crystal & symmetry & functional & mixing energy relative to CdHg$_4$Se$_5$ and CdHg$_4$S$_5$ in the I-4 structure [meV/atom] \\
\hline
Hg$_4$CdSe$_3$S$_2$ & P1, No. 1 & BEEF-vdW & 5.351 \\